DFT results

Nb4GaGeC2 [P-6m2, hexagonal]
functional: DFT-PBEsol
elastic stiffness c33: 275.1 GPa
elastic stiffness c44: 158.8 GPa
Poisson's ratio from the Hill-averaged bulk and shear moduli: 0.275
polycrystalline longitudinal elastic wave velocity v_l: 6.528 km s⁻¹
transverse elastic wave velocity in the polycrystal: 3.636 km s⁻¹
Debye temperature from elastic wave velocities: 498.7 K

TaAuAl intermetallic [P-62m, hexagonal]
functional: DFT-PBEsol
elastic stiffness c33: 235.5 GPa
elastic stiffness c44: 78.80 GPa
Poisson's ratio from the Hill-averaged bulk and shear moduli: 0.374
polycrystalline longitudinal elastic wave velocity v_l: 4.271 km s⁻¹
transverse elastic wave velocity in the polycrystal: 1.918 km s⁻¹
Debye temperature from elastic wave velocities: 252.5 K

HfTi2GaB (hafnium titanium gallium boride) [P4/mmm, tetragonal]
functional: BEEF-vdW
elastic stiffness c33: 320.8 GPa
elastic stiffness c44: 68.66 GPa
Poisson's ratio from the Hill-averaged bulk and shear moduli: 0.209
polycrystalline longitudinal elastic wave velocity v_l: 5.929 km s⁻¹
transverse elastic wave velocity in the polycrystal: 3.597 km s⁻¹
Debye temperature from elastic wave velocities: 464.9 K

LiCrSe2 (lithium chromium selenide) [R3m, rhombohedral]
functional: hybrid DFT (HSE06)
elastic stiffness c33: 104.6 GPa
elastic stiffness c44: 3.17 GPa
max. atomic spin moment m_s: 3.132 μ_B
Poisson's ratio from the Hill-averaged bulk and shear moduli: 0.358

CsCaBrCl2 [P4/mbm, tetragonal]
functional: DFT-PBEsol
elastic stiffness c33: 52.02 GPa
elastic stiffness c44: 9.44 GPa
maximum zone-centre vibrational frequency of the computational cell: 249.8 1/cm
mixing energy relative to CsCaCl3 and CsCaBr3 in the P4/mbm structure: -0.127 meV per atom
Poisson's ratio from the Hill-averaged bulk and shear moduli: 0.273
polycrystalline longitudinal elastic wave velocity v_l: 3.498 km s⁻¹

Ga4Te2SeS [R3m, rhombohedral]
functional: rVV10
elastic stiffness c33: 35.59 GPa
elastic stiffness c44: 10.20 GPa
Poisson's ratio from the Hill-averaged bulk and shear moduli: 0.262

Cs4KCuO2Se [P4/mmm, tetragonal]
functional: DFT-PBEsol
elastic stiffness c33: 50.61 GPa
elastic stiffness c44: 5.00 GPa
Poisson's ratio from the Hill-averaged bulk and shear moduli: 0.337
polycrystalline longitudinal elastic wave velocity v_l: 2.820 km s⁻¹
transverse elastic wave velocity in the polycrystal: 1.397 km s⁻¹
Debye temperature from elastic wave velocities: 145.2 K

Ti6CoSe2 (titanium cobalt selenide) [P-62m, hexagonal]
functional: DFT-PBEsol
elastic stiffness c33: 240.4 GPa
elastic stiffness c44: 91.43 GPa
Poisson's ratio from the Hill-averaged bulk and shear moduli: 0.268
polycrystalline longitudinal elastic wave velocity v_l: 6.476 km s⁻¹
transverse elastic wave velocity in the polycrystal: 3.646 km s⁻¹
Debye temperature from elastic wave velocities: 489.6 K